Calculated properties

Compound	System	Functional	Remark	Result
amorphous InGaO_x (In/Ga = 3/1)	O atom (neighbours Ga at 1.84 Å (which has 4 O), In at 2.11 Å (5 O), In at 2.21 Å (6 O); 2.57 Å from the defect) at an O vacancy (charge 0; the missing O was bonded to 2 In and 2 Ga; nearest metals Ga at 1.8 Å, In at 1.9 Å, Ga at 2.2 Å, In at 2.7 Å and Ga at 3.3 Å), broadening = 1 eV, energy calibrated to expt. ZnO peak	r²SCAN with a full core hole	not checked against measurements; a learned potential made the glass; it may ionize in a larger cell	peak absorption cross section at the oxygen K edge (1st peak out of 3) 1.22 Mb; O K-edge XANES peak height (absolute cross section, 2nd of 3 peaks) 0.72 Mb; O K-edge XAS peak height (absolute cross section, 3rd of 3 peaks) 0.49 Mb
low-density non-crystalline InGaZnO4 (mass density 5.53 g/cm³)	O atom (of a hydroxyl; neighbours In at 2.19 Å (which has 6 O), In at 2.20 Å (6 O); H at 0.965 Å; 0.97 Å from the defect) at interstitial H (charge +1; as a hydroxyl; nearest metals In at 2.7 Å, In at 2.7 Å, Ga at 2.9 Å, In at 3.6 Å and Ga at 4.0 Å), broadening = 1 eV, energy calibrated to expt. ZnO peak	LAK with a full core hole on r²SCAN geometries	not checked against measurements; a learned potential made the glass	peak absorption cross section at the oxygen K edge (1st peak out of 4) 1.39 Mb; O K-edge XANES peak height (absolute cross section, 2nd of 4 peaks) 0.61 Mb; O K-edge XAS peak height (absolute cross section, 3rd of 4 peaks) 0.70 Mb; O K-edge NEXAFS peak height (absolute cross section, 4th of 4 peaks) 0.46 Mb
amorphous InZnO_x (In/Zn = 1/1)	mean spectrum of 8 random O atoms, pristine structure from quench run 1, 1 eV line broadening, absolute energy scale set by the measured peak of ZnO	r²SCAN with half a core hole	not checked against measurements; a learned potential made the glass	peak absorption cross section at the oxygen K edge (1st peak out of 2) 0.85 Mb; O K-edge XANES peak height (absolute cross section, 2nd of 2 peaks) 0.89 Mb
amorphous In-Ga-Zn oxide (In:Ga:Zn = 3:1:2)	O atom (of a hydroxyl; neighbours Zn at 2.01 Å (which has 5 O), Zn at 2.04 Å (4 O), Zn at 2.08 Å (5 O); H at 1.007 Å; 1.01 Å from the defect) at interstitial H (charge +1; as a hydroxyl; nearest metals Zn at 2.3 Å, Zn at 2.3 Å, Zn at 2.5 Å, In at 2.6 Å and In at 2.7 Å), 1 eV broadening, energy scale calibrated to ZnO's measured peak	r²SCAN with a full core hole	not checked against measurements; a learned potential made the glass	σ_peak of the O K-edge absorption (single peak) 1.45 Mb